Within r2SCAN+rVV10, Mg3AgSb3 (Cm) is found to have a density of 5.16 g/cm³ and an energy relative to the most stable decomposition products of 26 meV/atom.

Within r2SCAN+rVV10, MgSc2Te4 (R-3m) is found to have a density of 5.12 g/cm³ and an energy of cohesion of 4.16 eV atom⁻¹.

Within r2SCAN+rVV10, YAu4P2F (P2_1/m) is found to have a density of 11.11 g/cm³, an energy relative to the most stable decomposition products of 265 meV/atom, an energy of cohesion of 4.29 eV atom⁻¹ and a Fermi-level density of states of 0.31 per eV per atom.

ZrAsF (C2) was studied in r2SCAN+rVV10, where its density equals 5.87 g/cm³, its energy relative to the most stable decomposition products equals 189 meV/atom, its energy of cohesion equals 5.52 eV atom⁻¹ and its Fermi-level density of states equals 0.31 per eV per atom.

Within r2SCAN, Sr2ZrO4 (Pbca) is found to have a density of 5.08 g/cm³ and an energy of cohesion of 6.35 eV atom⁻¹.

Mg2TiS4 (Cmmm) was studied in r2SCAN, where its density equals 2.75 g/cm³, its energy relative to the most stable decomposition products equals 28 meV/atom and its energy of cohesion equals 4.42 eV atom⁻¹.

MoSe (P6_3/m) was studied in r2SCAN+rVV10, where its density equals 6.39 g/cm³, its energy relative to the most stable decomposition products equals 94 meV/atom, its energy of cohesion equals 4.82 eV atom⁻¹ and its Fermi-level density of states equals 0.54 per eV per atom.

Within r2SCAN+U, TiTcO4 (I-4m2) is found to have a density of 4.87 g/cm³ and an energy relative to the most stable decomposition products of 92 meV/atom.